1. hcp Ru (space group P63/mmc), (10-10) surface, 11.6 Å film: PBE (remark: doubtful: it includes the strain energy of another functional's geometry) surface energy 3.0 J/m²
2. ZnMnOTe (space group P3m1), (112̄0) surface, 7.8 Å thick film: SevenNet-l3i5 (machine-learned potential) surface energy -0.1 J/m²
3. NiFeB₂ (space group Pmn2₁), (010) surface, 15.2 Å thick film: SevenNet-l3i5 (machine-learned potential) surface energy 1.9 J/m²
4. ilmenite-type SnCdO₃, (0001) surface, 4.9 Å thick film: LDA surface energy 0.7 J/m²
5. Hf4CN (space group Cmmm), (010) surface, 3.8 Å film: PET-OMat-S (machine-learned potential) surface energy 1.9 J/m²
6. GaSc₂N₃ (space group I4/mmm), (001) surface, 6.6 Å thick film: r2SCAN (remark: doubtful: it includes the strain energy of another functional's geometry) surface energy 1.1 J/m²
7. Nb₂CN (space group R3̄m), (101̄0) surface, 3.6 Å thick film: PET-OMat-S (machine-learned potential) surface energy 2.2 J/m²
8. TiAl3-type Ga₃Ta, (100) surface, 5.8 Å thick film: PBE surface energy 1.5 J/m²
9. Li₂NaH₃ (space group P3̄m1), (101̄0) surface, 13.1 Å thick film: PBEsol surface energy 0.8 J/m²
10. YSc2In2N5 (space group C2/m), (110) surface, 9.4 Å film: r2SCAN (remark: doubtful: it includes the strain energy of another functional's geometry) surface energy 2.1 J/m²
11. Al₂RhIr (space group P4/mmm), (110) surface, 6.3 Å thick film: LDA (remark: doubtful: it includes the strain energy of another functional's geometry) surface energy 2.3 J/m²
12. ReNbSi (space group P6̄2m), (101̄0) surface, 11.9 Å thick film: r2SCAN (remark: doubtful: it includes the strain energy of another functional's geometry) surface energy 2.7 J/m²
13. ordered Ge₀.₅Si₀.₅P (space group Cm), (010) surface, 8.6 Å thick film: BLYP (remark: doubtful: it includes the strain energy of another functional's geometry) surface energy 0.2 J/m²
14. Al₄Ni₃ (space group C2/m), (001) surface, 4.5 Å thick film: AM05 (remark: doubtful: it includes the strain energy of another functional's geometry) surface energy 1.8 J/m²
15. AgAuNi₂ (space group C2/m), (010) surface, 6.9 Å thick film: LDA (remark: doubtful: it includes the strain energy of another functional's geometry) surface energy 1.9 J/m²
16. orthorhombic MgSiN₂, (010) surface, 13.0 Å thick film: LAK (remark: doubtful: it includes the strain energy of another functional's geometry) surface energy 2.1 J/m²
17. HgTe (space group F4̄3m), (110) surface, 6.9 Å thick film: PBE (remark: doubtful: it includes the strain energy of another functional's geometry) surface energy 0.1 J/m²
18. NiNbSi (space group F4̄3m), (110) surface, 6.0 Å thick film: PET-OMat-S (machine-learned potential) surface energy 1.9 J/m²
19. In3Ga2P3As2 (space group R3m), (11-20) surface, 8.2 Å film: PBEsol surface energy 0.6 J/m²
20. Ga₂InP₂As (space group Imm2), (010) surface, 6.0 Å thick film: PW91 surface energy 0.7 J/m²
21. Al₂AgTi (space group P4/mmm), (110) surface, 4.1 Å thick film: PET-OMAD-S (machine-learned potential) surface energy 1.5 J/m²
22. Bi₂Pt (space group I4/mmm), (100) surface, 5.1 Å thick film: PBE (remark: doubtful: it includes the strain energy of another functional's geometry) surface energy 0.8 J/m²
23. zircon (ZrSiO₄), (110) surface, 4.7 Å thick film: rigid-ion Morse (force field) surface energy 2.3 J/m²
24. ordered In₀.₆Ga₀.₄As₀.₂Sb₀.₈ (space group R3m), (112̄0) surface, 4.5 Å thick film: revPBE+D3(BJ) (remark: doubtful: it includes the strain energy of another functional's geometry) surface energy 0.6 J/m²